Simulation summary

Calculations on hole carriers in PbAs2O6 in P-31m, #162 with r2SCAN + spin-orbit coupling yield a Seebeck coefficient S at T = 600 K and doping concentration 1e+18 cm⁻³ of 601 μV/K, a Seebeck coefficient S at T = 600 K and doping concentration 1e+19 cm⁻³ of 404 μV/K, a Seebeck coefficient S at T = 600 K and doping concentration 1e+20 cm⁻³ of 216 μV/K and a Seebeck coefficient S at T = 600 K and doping concentration 1e+21 cm⁻³ of 92 μV/K.